Relaxed structures from a DFT study of a neutral Bi atom on Ge's site in clean Ge(001)-2×1

They can include metastable forms and reference structures, such as a clean host or a free molecule. Learned potentials proposed many of the starting structures, and made any amorphous part.

A slab (BiGe111H16), relaxed in r2SCAN+rVV10 with the first 32 atoms held:
128
Lattice="11.3144 0 0 0 11.3144 0 0 0 32.5" pbc="T T F"
H 3.415 0.586 6
H 9.072 0.586 6
H 5.071 2.242 6
H 10.728 2.242 6
H 0.586 3.415 6
H 6.244 3.415 6
H 2.242 5.071 6
H 7.899 5.071 6
H 3.415 6.244 6
H 9.072 6.244 6
H 5.071 7.899 6
H 10.728 7.899 6
H 0.586 9.072 6
H 6.244 9.072 6
H 2.242 10.728 6
H 7.899 10.728 6
Ge 4.243 1.414 7
Ge 9.9 1.414 7
Ge 1.414 4.243 7
Ge 7.072 4.243 7
Ge 4.243 7.072 7
Ge 9.9 7.072 7
Ge 1.414 9.9 7
Ge 7.072 9.9 7
Ge 0 0 8.414
Ge 5.657 0 8.414
Ge 2.829 2.829 8.414
Ge 8.486 2.829 8.414
Ge 0 5.657 8.414
Ge 5.657 5.657 8.414
Ge 2.829 8.486 8.414
Ge 8.486 8.486 8.414
Ge 1.414 1.414 9.817
Ge 7.071 1.414 9.824
Ge 4.243 4.243 9.824
Ge 9.9 4.243 9.817
Ge 1.414 7.071 9.824
Ge 7.072 7.072 9.817
Ge 4.243 9.9 9.817
Ge 9.9 9.9 9.824
Ge 2.828 0 11.228
Ge 8.486 0 11.241
Ge 0 2.828 11.228
Ge 5.657 2.828 11.241
Ge 2.828 5.657 11.241
Ge 8.486 5.657 11.228
Ge 0 8.485 11.241
Ge 5.657 8.486 11.228
Ge 4.237 1.409 12.646
Ge 9.906 1.419 12.645
Ge 1.409 4.237 12.646
Ge 7.077 4.248 12.645
Ge 4.248 7.077 12.645
Ge 9.895 7.066 12.646
Ge 1.419 9.906 12.645
Ge 7.066 9.895 12.646
Ge 0.005 0.005 14.063
Ge 2.818 2.818 14.064
Ge 8.496 2.839 14.062
Ge 5.663 5.663 14.062
Ge 11.308 5.65 14.064
Ge 2.839 8.496 14.062
Ge 8.476 8.476 14.064
Ge 5.65 11.308 14.064
Ge 7.075 1.418 15.448
Ge 4.241 4.241 15.449
Ge 1.418 7.075 15.448
Ge 1.41 1.41 15.498
Ge 9.902 4.244 15.498
Ge 7.069 7.068 15.497
Ge 4.244 9.902 15.498
Ge 9.898 9.898 15.45
Ge 8.483 0 16.86
Ge -0.001 2.827 16.93
Ge 5.659 2.83 16.86
Ge 2.83 5.659 16.86
Ge 8.484 5.655 16.93
Ge 0 8.483 16.86
Ge 5.655 8.484 16.93
Ge 2.827 11.313 16.93
Ge 4.269 1.44 18.303
Ge 9.87 1.39 18.306
Ge 7.044 4.219 18.309
Ge 1.44 4.269 18.303
Ge 4.219 7.044 18.309
Ge 9.924 7.094 18.304
Ge 1.39 9.87 18.306
Ge 7.094 9.924 18.304
Ge 5.672 0.02 19.728
Ge 8.43 2.777 19.736
Ge 2.892 2.891 19.726
Ge 5.638 5.638 19.742
Ge 0.02 5.672 19.728
Ge 2.777 8.43 19.736
Ge 8.536 8.536 19.726
Ge 11.29 11.29 19.725
Ge 1.438 1.438 21.009
Ge 9.865 4.24 21.039
Ge 7.095 7.096 21.041
Ge 4.239 9.866 21.039
Ge 7.042 1.394 21.242
Ge 1.395 7.042 21.242
Ge 9.915 9.915 21.238
Ge 4.264 4.264 21.259
Ge 2.823 0.002 22.41
Ge 0.001 2.824 22.41
Ge 8.461 5.646 22.455
Ge 5.645 8.462 22.455
Ge 5.666 2.828 22.735
Ge 2.828 5.666 22.735
Ge 11.29 8.46 22.706
Ge 8.46 11.29 22.706
Ge 4.08 1.426 24.022
Ge 9.862 1.558 23.992
Ge 1.427 4.08 24.022
Ge 7.202 4.271 24.023
Ge 4.271 7.201 24.023
Ge 1.558 9.861 23.992
Ge 9.702 7.107 24.053
Ge 7.109 9.701 24.053
Ge 0.703 0.701 24.789
Ge 10.573 4.938 24.784
Ge 4.939 10.572 24.784
Ge 2.383 2.382 25.64
Ge 8.907 3.252 25.595
Ge 3.252 8.906 25.594
Ge 8.12 8.119 25.739
Bi 6.064 6.063 25.769

A slab (BiGe111H16), relaxed in r2SCAN+rVV10 with the first 32 atoms held:
128
Lattice="11.3144 0 0 0 11.3144 0 0 0 32.5" pbc="T T F"
H 3.415 0.586 6
H 9.072 0.586 6
H 5.071 2.242 6
H 10.728 2.242 6
H 0.586 3.415 6
H 6.244 3.415 6
H 2.242 5.071 6
H 7.899 5.071 6
H 3.415 6.244 6
H 9.072 6.244 6
H 5.071 7.899 6
H 10.728 7.899 6
H 0.586 9.072 6
H 6.244 9.072 6
H 2.242 10.728 6
H 7.899 10.728 6
Ge 4.243 1.414 7
Ge 9.9 1.414 7
Ge 1.414 4.243 7
Ge 7.072 4.243 7
Ge 4.243 7.072 7
Ge 9.9 7.072 7
Ge 1.414 9.9 7
Ge 7.072 9.9 7
Ge 0 0 8.414
Ge 5.657 0 8.414
Ge 2.829 2.829 8.414
Ge 8.486 2.829 8.414
Ge 0 5.657 8.414
Ge 5.657 5.657 8.414
Ge 2.829 8.486 8.414
Ge 8.486 8.486 8.414
Ge 1.414 1.414 9.818
Ge 7.072 1.414 9.824
Ge 4.243 4.243 9.824
Ge 9.9 4.243 9.818
Ge 1.414 7.072 9.824
Ge 7.071 7.072 9.818
Ge 4.243 9.9 9.818
Ge 9.9 9.9 9.824
Ge 2.829 0 11.226
Ge 8.486 0 11.238
Ge 0 2.829 11.226
Ge 5.657 2.828 11.238
Ge 2.828 5.657 11.238
Ge 8.486 5.658 11.226
Ge 0 8.486 11.238
Ge 5.658 8.486 11.226
Ge 4.238 1.409 12.644
Ge 9.905 1.419 12.644
Ge 1.409 4.238 12.645
Ge 7.076 4.248 12.644
Ge 4.248 7.076 12.644
Ge 9.895 7.067 12.645
Ge 1.419 9.905 12.644
Ge 7.067 9.896 12.645
Ge 0.009 0.009 14.057
Ge 2.824 2.824 14.057
Ge 8.49 2.834 14.056
Ge 11.305 5.648 14.057
Ge 5.665 5.665 14.057
Ge 2.834 8.491 14.056
Ge 8.482 8.483 14.058
Ge 5.648 11.305 14.057
Ge 7.069 1.413 15.448
Ge 1.413 7.069 15.448
Ge 1.416 1.417 15.491
Ge 4.244 4.245 15.451
Ge 9.897 4.24 15.491
Ge 7.073 7.074 15.488
Ge 4.24 9.898 15.491
Ge 9.904 9.904 15.452
Ge 2.828 0 16.914
Ge 8.486 0.004 16.853
Ge 0 2.828 16.914
Ge 5.656 2.827 16.855
Ge 2.826 5.656 16.855
Ge 8.484 5.658 16.91
Ge 0.004 8.486 16.853
Ge 5.658 8.485 16.91
Ge 4.265 1.434 18.301
Ge 9.88 1.393 18.301
Ge 7.048 4.222 18.296
Ge 1.434 4.265 18.301
Ge 4.222 7.048 18.296
Ge 9.924 7.093 18.291
Ge 1.393 9.88 18.301
Ge 7.092 9.924 18.291
Ge 5.7 0.037 19.714
Ge 2.845 2.846 19.714
Ge 8.465 2.815 19.71
Ge 5.611 5.611 19.714
Ge 0.037 5.7 19.714
Ge 2.815 8.466 19.71
Ge 8.514 8.514 19.697
Ge 11.27 11.27 19.719
Ge 1.398 1.399 21.042
Ge 9.912 4.257 21.047
Ge 7.066 7.067 21.012
Ge 4.256 9.913 21.047
Ge 7.089 1.428 21.207
Ge 4.225 4.225 21.222
Ge 1.428 7.089 21.207
Ge 9.882 9.882 21.221
Ge 11.311 2.828 22.432
Ge 8.48 5.686 22.41
Ge 5.686 8.48 22.41
Ge 2.827 11.312 22.431
Ge 8.49 0.012 22.665
Ge 5.638 2.798 22.661
Ge 2.798 5.638 22.661
Ge 0.012 8.49 22.665
Ge 7.139 4.281 23.936
Ge 4.281 7.138 23.937
Ge 4.258 1.264 24.028
Ge 10.067 1.356 24.018
Ge 1.265 4.258 24.028
Ge 9.964 6.903 23.986
Ge 6.903 9.964 23.986
Ge 1.356 10.067 24.017
Ge 2.122 2.121 24.78
Ge 9.256 3.489 24.781
Ge 7.953 7.952 24.792
Ge 3.489 9.255 24.781
Ge 0.444 0.443 25.633
Ge 10.877 5.213 25.629
Ge 5.213 10.876 25.629
Bi 6.117 6.116 25.717

A slab (BiGe111H16), relaxed in r2SCAN+rVV10 with the first 32 atoms held:
128
Lattice="11.3144 0 0 0 11.3144 0 0 0 32.5" pbc="T T F"
H 3.415 0.586 6
H 9.072 0.586 6
H 5.071 2.242 6
H 10.728 2.242 6
H 0.586 3.415 6
H 6.244 3.415 6
H 2.242 5.071 6
H 7.899 5.071 6
H 3.415 6.244 6
H 9.072 6.244 6
H 5.071 7.899 6
H 10.728 7.899 6
H 0.586 9.072 6
H 6.244 9.072 6
H 2.242 10.728 6
H 7.899 10.728 6
Ge 4.243 1.414 7
Ge 9.9 1.414 7
Ge 1.414 4.243 7
Ge 7.072 4.243 7
Ge 4.243 7.072 7
Ge 9.9 7.072 7
Ge 1.414 9.9 7
Ge 7.072 9.9 7
Ge 0 0 8.414
Ge 5.657 0 8.414
Ge 2.829 2.829 8.414
Ge 8.486 2.829 8.414
Ge 0 5.657 8.414
Ge 5.657 5.657 8.414
Ge 2.829 8.486 8.414
Ge 8.486 8.486 8.414
Ge 1.414 1.414 9.818
Ge 7.072 1.414 9.824
Ge 4.243 4.243 9.824
Ge 9.9 4.243 9.818
Ge 1.415 7.071 9.824
Ge 7.072 7.072 9.818
Ge 4.243 9.9 9.818
Ge 9.9 9.9 9.824
Ge 2.828 0 11.226
Ge 8.486 0 11.238
Ge 0 2.829 11.226
Ge 5.656 2.828 11.237
Ge 2.829 5.657 11.238
Ge 8.486 5.658 11.226
Ge 0 8.486 11.238
Ge 5.658 8.486 11.226
Ge 4.237 1.409 12.644
Ge 9.906 1.419 12.645
Ge 1.41 4.238 12.645
Ge 7.075 4.247 12.642
Ge 4.249 7.077 12.645
Ge 9.896 7.067 12.645
Ge 1.419 9.905 12.644
Ge 7.067 9.896 12.644
Ge 0.01 0.008 14.058
Ge 2.824 2.823 14.058
Ge 8.489 2.835 14.054
Ge 11.307 5.649 14.058
Ge 5.666 5.665 14.057
Ge 2.833 8.491 14.056
Ge 8.482 8.483 14.058
Ge 5.648 11.305 14.057
Ge 7.069 1.413 15.446
Ge 1.417 1.416 15.492
Ge 4.244 4.246 15.45
Ge 9.895 4.242 15.488
Ge 1.413 7.071 15.45
Ge 7.076 7.072 15.489
Ge 4.24 9.897 15.491
Ge 9.905 9.902 15.452
Ge 2.829 -0.001 16.915
Ge 8.484 0.002 16.851
Ge 5.66 2.83 16.851
Ge 11.308 2.827 16.909
Ge 2.826 5.656 16.857
Ge 8.493 5.664 16.915
Ge 0.004 8.486 16.858
Ge 5.655 8.479 16.909
Ge 4.269 1.438 18.294
Ge 9.877 1.391 18.298
Ge 7.053 4.227 18.292
Ge 1.419 4.27 18.295
Ge 4.221 7.045 18.301
Ge 9.931 7.095 18.308
Ge 1.393 9.879 18.303
Ge 7.095 9.914 18.286
Ge 5.698 0.027 19.698
Ge 8.468 2.819 19.706
Ge 2.837 2.85 19.692
Ge 5.627 5.617 19.716
Ge 0.044 5.701 19.739
Ge 2.807 8.459 19.714
Ge 8.512 8.514 19.709
Ge 11.266 11.27 19.718
Ge 1.405 1.4 21.027
Ge 7.066 7.072 21.037
Ge 4.257 9.905 21.034
Ge 9.912 4.247 21.062
Ge 7.107 1.405 21.186
Ge 4.203 4.245 21.195
Ge 1.437 7.09 21.244
Ge 9.888 9.885 21.231
Ge 0.031 2.838 22.432
Ge 8.522 5.714 22.426
Ge 5.684 8.507 22.423
Ge 2.801 11.281 22.405
Ge 5.529 2.688 22.562
Ge 8.494 0.013 22.679
Ge 2.859 5.673 22.697
Ge 11.311 8.485 22.694
Ge 4.214 1.213 24.01
Ge 10.125 1.33 24.007
Ge 1.309 4.277 24.025
Ge 9.919 6.951 24.049
Ge 4.398 7.109 24.017
Ge 1.376 10.042 24.02
Ge 6.925 9.97 24.008
Bi 6.987 4.316 24.227
Ge 2.108 2.116 24.778
Ge 7.806 7.88 24.814
Ge 3.523 9.227 24.753
Ge 9.469 3.482 24.858
Ge 0.47 0.413 25.648
Ge 5.211 10.878 25.629
Ge 10.989 5.295 25.653
Ge 6.024 6.42 25.829

A slab (BiGe111H16), relaxed in r2SCAN+rVV10 with the first 32 atoms held:
128
Lattice="11.3144 0 0 0 11.3144 0 0 0 32.5" pbc="T T F"
H 3.415 0.586 6
H 9.072 0.586 6
H 5.071 2.242 6
H 10.728 2.242 6
H 0.586 3.415 6
H 6.244 3.415 6
H 2.242 5.071 6
H 7.899 5.071 6
H 3.415 6.244 6
H 9.072 6.244 6
H 5.071 7.899 6
H 10.728 7.899 6
H 0.586 9.072 6
H 6.244 9.072 6
H 2.242 10.728 6
H 7.899 10.728 6
Ge 4.243 1.414 7
Ge 9.9 1.414 7
Ge 1.414 4.243 7
Ge 7.072 4.243 7
Ge 4.243 7.072 7
Ge 9.9 7.072 7
Ge 1.414 9.9 7
Ge 7.072 9.9 7
Ge 0 0 8.414
Ge 5.657 0 8.414
Ge 2.829 2.829 8.414
Ge 8.486 2.829 8.414
Ge 0 5.657 8.414
Ge 5.657 5.657 8.414
Ge 2.829 8.486 8.414
Ge 8.486 8.486 8.414
Ge 1.414 1.415 9.818
Ge 7.071 1.414 9.824
Ge 4.243 4.243 9.824
Ge 9.9 4.243 9.818
Ge 1.414 7.071 9.824
Ge 7.072 7.072 9.819
Ge 4.243 9.9 9.818
Ge 9.9 9.9 9.825
Ge 2.828 0 11.226
Ge 8.486 0 11.238
Ge 0 2.829 11.226
Ge 5.656 2.828 11.237
Ge 2.829 5.658 11.238
Ge 8.486 5.657 11.227
Ge 0 8.486 11.238
Ge 5.657 8.486 11.226
Ge 4.237 1.409 12.644
Ge 9.905 1.42 12.645
Ge 1.41 4.239 12.644
Ge 7.076 4.246 12.643
Ge 4.248 7.077 12.645
Ge 9.895 7.067 12.645
Ge 1.419 9.905 12.644
Ge 7.067 9.896 12.645
Ge 0.005 0.005 14.056
Ge 2.819 2.819 14.057
Ge 8.493 2.837 14.057
Ge 5.663 5.661 14.055
Ge 11.311 5.653 14.058
Ge 2.836 8.495 14.058
Ge 8.477 8.478 14.058
Ge 5.652 11.31 14.057
Ge 4.241 4.241 15.447
Ge 1.411 1.412 15.491
Ge 7.074 1.415 15.451
Ge 9.9 4.248 15.489
Ge 1.416 7.076 15.452
Ge 7.07 7.067 15.489
Ge 4.244 9.903 15.492
Ge 9.898 9.899 15.451
Ge 2.828 0.001 16.915
Ge 5.659 2.832 16.851
Ge 11.307 2.826 16.909
Ge 2.83 5.656 16.852
Ge 8.492 5.665 16.916
Ge 0 8.49 16.857
Ge 5.656 8.48 16.91
Ge 8.484 11.311 16.857
Ge 4.267 1.442 18.293
Ge 9.874 1.392 18.301
Ge 7.055 4.225 18.293
Ge 1.428 4.267 18.286
Ge 4.219 7.05 18.298
Ge 9.923 7.103 18.308
Ge 1.394 9.879 18.303
Ge 7.098 9.905 18.296
Ge 5.679 0.01 19.693
Ge 8.446 2.799 19.716
Ge 2.856 2.871 19.698
Ge 5.648 5.641 19.706
Ge 0.028 5.685 19.71
Ge 2.785 8.438 19.718
Ge 8.531 8.53 19.739
Ge 11.288 11.294 19.713
Ge 1.42 1.431 21.032
Ge 9.898 4.24 21.038
Ge 4.228 9.892 21.028
Ge 7.076 7.084 21.063
Ge 7.074 1.375 21.195
Ge 4.234 4.281 21.186
Ge 1.399 7.06 21.231
Ge 9.92 9.923 21.243
Ge 0.021 2.857 22.421
Ge 8.541 5.695 22.429
Ge 5.668 8.519 22.432
Ge 2.793 11.288 22.406
Ge 5.517 2.701 22.562
Ge 8.503 0.03 22.696
Ge 2.842 5.666 22.679
Ge 0 8.482 22.694
Ge 4.042 1.388 24.01
Ge 9.94 1.568 24.014
Ge 1.485 4.096 24.007
Ge 4.16 7.297 24.006
Ge 7.108 9.795 24.026
Ge 1.556 9.861 24.022
Ge 9.78 7.091 24.051
Bi 7.145 4.155 24.227
Ge 0.743 0.695 24.756
Ge 10.708 4.977 24.814
Ge 4.946 10.596 24.776
Ge 6.311 6.636 24.854
Ge 2.393 2.383 25.63
Ge 3.246 8.957 25.647
Ge 8.12 8.156 25.656
Ge 9.25 3.192 25.827

A slab (BiGe111H16, net moment 1 μB), relaxed in r2SCAN+rVV10 with the first 32 atoms held:
128
Lattice="11.3144 0 0 0 11.3144 0 0 0 32.5" pbc="T T F"
H 3.415 0.586 6
H 9.072 0.586 6
H 5.071 2.242 6
H 10.728 2.242 6
H 0.586 3.415 6
H 6.244 3.415 6
H 2.242 5.071 6
H 7.899 5.071 6
H 3.415 6.244 6
H 9.072 6.244 6
H 5.071 7.899 6
H 10.728 7.899 6
H 0.586 9.072 6
H 6.244 9.072 6
H 2.242 10.728 6
H 7.899 10.728 6
Ge 4.243 1.414 7
Ge 9.9 1.414 7
Ge 1.414 4.243 7
Ge 7.072 4.243 7
Ge 4.243 7.072 7
Ge 9.9 7.072 7
Ge 1.414 9.9 7
Ge 7.072 9.9 7
Ge 0 0 8.414
Ge 5.657 0 8.414
Ge 2.829 2.829 8.414
Ge 8.486 2.829 8.414
Ge 0 5.657 8.414
Ge 5.657 5.657 8.414
Ge 2.829 8.486 8.414
Ge 8.486 8.486 8.414
Ge 1.414 1.414 9.817
Ge 7.071 1.414 9.824
Ge 4.242 4.243 9.824
Ge 9.9 4.243 9.818
Ge 1.415 7.071 9.825
Ge 7.072 7.072 9.817
Ge 4.243 9.9 9.818
Ge 9.9 9.9 9.825
Ge 2.828 0 11.225
Ge 8.486 0 11.238
Ge 0.001 2.829 11.225
Ge 5.656 2.828 11.237
Ge 2.829 5.657 11.24
Ge 8.486 5.658 11.226
Ge 0 8.485 11.239
Ge 5.658 8.486 11.225
Ge 4.237 1.409 12.644
Ge 9.906 1.42 12.644
Ge 1.409 4.237 12.645
Ge 7.075 4.248 12.642
Ge 4.25 7.077 12.645
Ge 9.895 7.066 12.645
Ge 1.419 9.906 12.645
Ge 7.066 9.895 12.643
Ge 0.006 0.006 14.058
Ge 2.82 2.819 14.059
Ge 8.494 2.838 14.053
Ge 11.309 5.65 14.057
Ge 5.665 5.662 14.058
Ge 2.838 8.495 14.056
Ge 8.477 8.478 14.057
Ge 5.65 11.307 14.056
Ge 7.071 1.418 15.442
Ge 4.24 4.242 15.449
Ge 1.418 7.073 15.445
Ge 9.898 9.899 15.449
Ge 1.413 1.412 15.495
Ge 9.899 4.244 15.491
Ge 7.073 7.068 15.492
Ge 4.245 9.901 15.493
Ge 8.48 0.002 16.847
Ge 5.661 2.831 16.849
Ge 0.003 8.484 16.848
Ge 11.311 2.829 16.913
Ge 2.827 5.659 16.854
Ge 8.494 5.663 16.919
Ge 5.653 8.476 16.914
Ge 2.83 11.313 16.918
Ge 4.267 1.444 18.294
Ge 9.874 1.389 18.295
Ge 7.046 4.23 18.294
Ge 1.426 4.274 18.295
Ge 4.217 7.044 18.307
Ge 9.94 7.094 18.305
Ge 1.397 9.865 18.297
Ge 7.096 9.913 18.287
Ge 5.669 0.004 19.697
Ge 8.452 2.807 19.703
Ge 2.862 2.881 19.698
Ge 5.634 5.632 19.724
Ge 0.042 5.694 19.738
Ge 2.779 8.43 19.727
Ge 8.533 8.526 19.706
Ge 11.286 11.276 19.699
Ge 1.411 1.424 20.998
Ge 9.889 4.244 21.046
Ge 7.075 7.106 21.031
Ge 4.232 9.872 21.038
Ge 7.074 1.39 21.173
Ge 4.21 4.285 21.226
Ge 9.929 9.891 21.227
Ge 1.431 7.051 21.278
Ge 0.077 2.895 22.403
Ge 8.548 5.755 22.415
Ge 5.642 8.471 22.443
Ge 2.794 11.301 22.395
Ge 8.485 0 22.636
Ge 5.543 2.7 22.568
Ge 11.306 8.473 22.72
Ge 2.872 5.685 22.781
Ge 4.05 1.394 24.007
Ge 10.03 1.422 23.964
Ge 1.596 9.826 24.027
Ge 7.091 9.806 23.997
Ge 1.395 4.156 24.052
Ge 9.878 6.969 24.077
Ge 4.383 7.178 24.088
Bi 6.966 4.389 24.203
Ge 0.865 0.689 24.814
Ge 4.929 10.579 24.801
Ge 9.473 3.595 24.889
Ge 7.945 7.924 25.31
Ge 2.439 2.465 25.618
Ge 11.077 5.322 25.577
Ge 3.291 8.877 25.594
Ge 5.967 6.369 25.893

A slab (BiGe111H16), relaxed in r2SCAN+rVV10 with the first 32 atoms held:
128
Lattice="11.3144 0 0 0 11.3144 0 0 0 32.5" pbc="T T F"
H 3.415 0.586 6
H 9.072 0.586 6
H 5.071 2.242 6
H 10.728 2.242 6
H 0.586 3.415 6
H 6.244 3.415 6
H 2.242 5.071 6
H 7.899 5.071 6
H 3.415 6.244 6
H 9.072 6.244 6
H 5.071 7.899 6
H 10.728 7.899 6
H 0.586 9.072 6
H 6.244 9.072 6
H 2.242 10.728 6
H 7.899 10.728 6
Ge 4.243 1.414 7
Ge 9.9 1.414 7
Ge 1.414 4.243 7
Ge 7.072 4.243 7
Ge 4.243 7.072 7
Ge 9.9 7.072 7
Ge 1.414 9.9 7
Ge 7.072 9.9 7
Ge 0 0 8.414
Ge 5.657 0 8.414
Ge 2.829 2.829 8.414
Ge 8.486 2.829 8.414
Ge 0 5.657 8.414
Ge 5.657 5.657 8.414
Ge 2.829 8.486 8.414
Ge 8.486 8.486 8.414
Ge 1.414 1.415 9.819
Ge 7.072 1.413 9.824
Ge 4.242 4.244 9.824
Ge 9.9 4.243 9.819
Ge 1.414 7.071 9.824
Ge 7.072 7.072 9.819
Ge 4.243 9.9 9.819
Ge 9.9 9.9 9.824
Ge 2.828 0 11.227
Ge 8.486 0 11.238
Ge 0 2.829 11.227
Ge 5.657 2.829 11.234
Ge 2.829 5.657 11.238
Ge 8.486 5.657 11.227
Ge 0 8.486 11.237
Ge 5.657 8.486 11.227
Ge 4.24 1.411 12.642
Ge 9.905 1.419 12.645
Ge 1.409 4.239 12.645
Ge 7.074 4.246 12.642
Ge 4.247 7.077 12.646
Ge 9.896 7.068 12.645
Ge 1.418 9.904 12.644
Ge 7.067 9.895 12.646
Ge 0.004 0.003 14.058
Ge 2.822 2.82 14.056
Ge 8.492 2.837 14.056
Ge 5.662 5.66 14.055
Ge 11.31 5.654 14.058
Ge 2.835 8.494 14.058
Ge 8.478 8.477 14.059
Ge 5.652 11.312 14.055
Ge 1.415 1.41 15.487
Ge 7.076 1.414 15.451
Ge 4.238 4.244 15.451
Ge 9.898 4.247 15.488
Ge 1.415 7.075 15.454
Ge 7.071 7.065 15.488
Ge 4.243 9.907 15.488
Ge 9.899 9.897 15.454
Ge 5.657 2.829 16.849
Ge 0 2.829 16.9
Ge 2.828 5.66 16.86
Ge 8.49 5.661 16.918
Ge 0 8.486 16.863
Ge 5.657 8.486 16.899
Ge 2.824 11.311 16.918
Ge 8.486 11.313 16.86
Ge 4.264 1.439 18.293
Ge 9.894 1.389 18.292
Ge 7.05 4.218 18.293
Ge 1.42 4.268 18.292
Ge 4.216 7.07 18.293
Ge 9.922 7.097 18.311
Ge 1.391 9.875 18.311
Ge 7.098 9.902 18.293
Ge 8.475 2.805 19.699
Ge 2.839 2.853 19.698
Ge 0.021 5.681 19.725
Ge 5.654 5.666 19.688
Ge 2.783 8.445 19.736
Ge 8.531 8.528 19.736
Ge 5.661 11.305 19.688
Ge 11.293 11.291 19.726
Ge 7.163 1.293 21.128
Ge 1.418 1.422 21.062
Ge 9.896 4.237 21.063
Ge 4.152 4.365 21.127
Ge 7.085 7.084 21.063
Ge 4.229 9.888 21.063
Ge 1.386 7.066 21.245
Ge 9.926 9.907 21.246
Ge 0 2.829 22.445
Ge 8.52 5.688 22.447
Ge 5.657 8.486 22.439
Ge 2.794 11.285 22.445
Ge 2.803 5.672 22.711
Ge 11.313 8.486 22.704
Ge 8.51 11.3 22.714
Bi 5.657 2.828 22.795
Ge 9.873 1.58 24.034
Ge 1.444 4.077 24.033
Ge 9.769 7.118 24.045
Ge 4.224 7.218 24.028
Ge 7.089 9.752 24.031
Ge 1.543 9.856 24.042
Ge 3.924 1.282 24.215
Ge 7.391 4.374 24.215
Ge 0.662 0.673 24.8
Ge 10.656 4.988 24.8
Ge 6.377 6.466 24.855
Ge 4.933 10.502 24.854
Ge 2.26 2.379 25.737
Ge 9.058 3.282 25.736
Ge 8.083 8.11 25.659
Ge 3.225 8.857 25.655

A slab (BiGe111H16), relaxed in r2SCAN+rVV10 with the first 32 atoms held:
128
Lattice="11.3144 0 0 0 11.3144 0 0 0 32.5" pbc="T T F"
H 3.415 0.586 6
H 9.072 0.586 6
H 5.071 2.242 6
H 10.728 2.242 6
H 0.586 3.415 6
H 6.244 3.415 6
H 2.242 5.071 6
H 7.899 5.071 6
H 3.415 6.244 6
H 9.072 6.244 6
H 5.071 7.899 6
H 10.728 7.899 6
H 0.586 9.072 6
H 6.244 9.072 6
H 2.242 10.728 6
H 7.899 10.728 6
Ge 4.243 1.414 7
Ge 9.9 1.414 7
Ge 1.414 4.243 7
Ge 7.072 4.243 7
Ge 4.243 7.072 7
Ge 9.9 7.072 7
Ge 1.414 9.9 7
Ge 7.072 9.9 7
Ge 0 0 8.414
Ge 5.657 0 8.414
Ge 2.829 2.829 8.414
Ge 8.486 2.829 8.414
Ge 0 5.657 8.414
Ge 5.657 5.657 8.414
Ge 2.829 8.486 8.414
Ge 8.486 8.486 8.414
Ge 1.414 1.414 9.819
Ge 7.072 1.414 9.824
Ge 4.242 4.244 9.824
Ge 9.9 4.243 9.819
Ge 1.415 7.071 9.824
Ge 7.071 7.071 9.819
Ge 4.243 9.9 9.819
Ge 9.9 9.9 9.824
Ge 2.829 0 11.227
Ge 8.486 0 11.238
Ge 0 2.829 11.227
Ge 5.657 2.829 11.234
Ge 2.828 5.657 11.238
Ge 8.486 5.657 11.227
Ge 0 8.486 11.237
Ge 5.657 8.486 11.227
Ge 4.24 1.411 12.642
Ge 9.905 1.419 12.645
Ge 1.409 4.239 12.646
Ge 7.074 4.246 12.642
Ge 4.247 7.077 12.646
Ge 9.896 7.067 12.644
Ge 1.418 9.904 12.644
Ge 7.067 9.895 12.645
Ge 0.008 0.007 14.059
Ge 2.826 2.824 14.055
Ge 8.488 2.833 14.055
Ge 5.666 5.664 14.056
Ge 11.306 5.65 14.059
Ge 2.831 8.49 14.058
Ge 8.483 8.482 14.058
Ge 5.649 11.308 14.056
Ge 1.421 1.415 15.487
Ge 7.072 1.41 15.451
Ge 4.242 4.247 15.451
Ge 9.893 4.242 15.487
Ge 1.41 7.071 15.454
Ge 7.076 7.07 15.488
Ge 4.238 9.902 15.487
Ge 9.903 9.901 15.454
Ge 8.487 -0.001 16.86
Ge 0 2.829 16.899
Ge 5.657 2.829 16.85
Ge 2.826 5.658 16.86
Ge 8.49 5.662 16.918
Ge 0 8.486 16.863
Ge 5.657 8.486 16.9
Ge 2.824 11.31 16.918
Ge 4.267 1.435 18.293
Ge 9.898 1.387 18.293
Ge 7.047 4.222 18.293
Ge 1.416 4.27 18.293
Ge 4.218 7.065 18.292
Ge 9.925 7.094 18.312
Ge 1.389 9.878 18.312
Ge 7.096 9.906 18.292
Ge 5.681 0.01 19.699
Ge 2.819 2.832 19.688
Ge 8.495 2.826 19.688
Ge 5.633 5.647 19.699
Ge 0.042 5.702 19.736
Ge 2.806 8.465 19.725
Ge 8.509 8.507 19.725
Ge 11.273 11.27 19.736
Ge 7.193 1.324 21.128
Ge 1.401 1.401 21.064
Ge 4.12 4.334 21.127
Ge 9.912 4.257 21.064
Ge 7.065 7.068 21.064
Ge 4.249 9.905 21.064
Ge 1.421 7.098 21.245
Ge 9.894 9.873 21.245
Ge -0.001 2.829 22.441
Ge 8.515 5.692 22.447
Ge 5.657 8.486 22.446
Ge 2.799 11.281 22.446
Ge 2.814 5.681 22.713
Ge 0 8.486 22.702
Ge 8.5 11.29 22.712
Bi 5.657 2.829 22.795
Ge 10.047 1.395 24.03
Ge 1.267 4.261 24.031
Ge 9.946 6.942 24.043
Ge 4.41 7.041 24.034
Ge 6.905 9.93 24.033
Ge 1.37 10.029 24.042
Ge 4.111 1.097 24.216
Ge 7.204 4.561 24.216
Ge 7.817 7.828 24.8
Ge 3.501 9.144 24.798
Ge 2.016 2.106 24.857
Ge 9.297 3.549 24.856
Ge 0.372 0.396 25.658
Ge 10.941 5.258 25.659
Ge 6.112 6.229 25.737
Ge 5.205 10.744 25.737
